Crystal  Space group  Case  Method  Result
Y6AuSe5 (010) surface  C2/m  film thickness 18.2 Å  DFT-PBEsol  N(E) within ~0.2 eV of EF 0.432 states/eV per atom
Fe2Co3Ga (10-10) surface  P-3m1  film thickness 10.3 Å  DFT-PBEsol  N(E) within ~0.2 eV of EF 0.596 states/eV per atom; spin polarisation near the Fermi level -32.00 %; highest spin moment of any atom 2.937 μ_B
CoNi2Sn4 (110) surface  C2/m  film thickness 7.6 Å  r2SCAN+rVV10  N(E) within ~0.2 eV of EF 0.719 states/eV per atom
Hf3Co2NiSi3 (11-20) surface  P3m1  film thickness 3.9 Å  BEEF-vdW  N(E) within ~0.2 eV of EF 0.747 states/eV per atom